First-principles data

| Crystal | System | Theory | Remark | Quadrupole coupling C_Q of ⁷¹Ga [MHz] |
|---|---|---|---|---|
| amorphous InGaZnO4 (cooled at 270 K/ps) | Ga atom (bonded to 5 O; 3.65 Å from the defect) at an O vacancy (charge +2; the missing O was bonded to 1 In, 2 Ga and 1 Zn; nearest metals Ga at 2.1 Å, In at 2.2 Å, Ga at 2.3 Å, Zn at 2.4 Å and Ga at 3.6 Å) | LAK on r²SCAN geometries | such values missed their lab check; a learned potential made the glass | -13.1 |